First-principles data

We ran r2SCAN+rVV10 on empressite (AgTe) and found that its distance to the next valence band is 0.00 eV.
We ran r2SCAN+rVV10 on monoclinic AcBrCl2 (Pm, No. 6) and found that its distance to the next valence band is 0.00 eV.
When monoclinic C6H11NO3 (P21, No. 4) is calculated with r2SCAN+rVV10, the distance to the next valence band is 0.00 eV.
When trigonal ZnBaSbH (P3m1, No. 156) is calculated with r2SCAN, the distance to the next valence band is 0.00 eV.
We ran r2SCAN+rVV10 on monoclinic Bi4Ca2Sr3 (P21/c, No. 14) and found that its distance to the next valence band is 0.00 eV.
We ran r2SCAN on monoclinic ThAsO4Br (C2/m, No. 12) and found that its distance to the next valence band is 0.49 eV.
We ran r2SCAN+rVV10 on tetragonal Al2SbP (P-4m2, No. 115) and found that its distance to the next valence band is 0.00 eV.
We ran r2SCAN+rVV10 on C7H5O2Cl (P-1) and found that its distance to the next valence band is 0.01 eV.
We ran r2SCAN+rVV10 on Na2TbAcSe4 (P2/m) and found that its distance to the next valence band is 0.01 eV.
When (NH4)2HPO4 (P21/c) is calculated with r2SCAN+rVV10, the distance to the next valence band is 0.00 eV.
When triclinic C19H17NS2 (P-1, No. 2) is calculated with r2SCAN+rVV10, the distance to the next valence band is 0.01 eV.
When C18H14ClP (P-1) is calculated with r2SCAN+rVV10, the distance to the next valence band is 0.01 eV.